Compound  Case  Functional  Remark  Energy relative to AbbA BaaB stacking [meV per unit cell]  Interlayer spacing d (between the facing atomic planes) [Å]
an antiparallel bilayer of GaSe-type AlTe in AbbA AccA stacking  sites lettered from the bottom, anions in capitals  optB86b-vdW  not checked against measurements; sensitive to the choice of valence shells  82.63  4.202